[HSE] Ta₂BiCsO₇ in Amm2: theoretical E_g (direct) = 5.10 eV